DFT results

hydroxyl-covered (0001) face of alpha-Al₂O₃ bearing 15.3 bridged OH groups per square nanometre, Al atom (in C2H6AlO; bonded to O and C, and to 2 O of the surface) of the adsorbed product of the step O-AlEt2* + H2O → O-AlEt(OH)* + C2H6 (earlier: AlEt3 monomer binds at O-H and loses Et as C2H6), surface coverage 0.73 nm⁻² / PBEsol ΔSCF on r2SCAN+rVV10 geometries (remark: its lab check passed, but had no case like this; its calibration, in a metal, may not carry over; the product may have lower forms) / Al 2p3/2 XPS peak position on a binding-energy scale zeroed at the adsorbate-free surface's vacuum level and calibrated with one measured line: 77.39 eV